polar Pca2₁ HfO2 containing Y on 12.5% of cation sites together with compensating O-site vacancies on 3.12% of O sites, (001) film at -2% biaxial strain, one quasi-random Hf28Y4O62 cell, lowest unconstrained path found for polarization reversal in 32 formula units | r²SCAN+rVV10 (remark: not checked against measurements) | switching barrier 38.4 meV per formula unit
(Be, Hf)-codoped w-GaN with Be on 25% and Hf on 25% of cation sites, stress-free, one quasi-random Ga24Be12Hf12N48 cell, lowest unconstrained path found for polarization reversal in 48 formula units | DFT (LDA) (remark: not checked against measurements) | switching barrier 65.0 meV per formula unit
wurtzite ZnO with La on 8.33% of the cation sites and compensating vacancies on 4.17% of the cation sites, stress-free, one quasi-random Zn42La4O48 cell, uniform polarization reversal through the layered hexagonal structure | DFT (LDA) (remark: not checked against measurements) | switching barrier 130.0 meV per formula unit | energy of the reversed state relative to the start, with the dopants left in place 18.0 meV per formula unit | spontaneous polarization (half the charge switched along c) 90.3 μC/cm²
wurtzite GaN with Be on 12.5% of the cation sites and Ge on 12.5% of the cation sites, stress-free, one quasi-random Ga36Be6Ge6N48 cell, uniform polarization reversal through the layered hexagonal structure | DFT (r2SCAN) (remark: not checked against measurements) | switching barrier 460.8 meV per formula unit | energy of the reversed state relative to the start, with the dopants left in place 0.7 meV per formula unit | spontaneous polarization (half the charge switched along c) 137.5 μC/cm²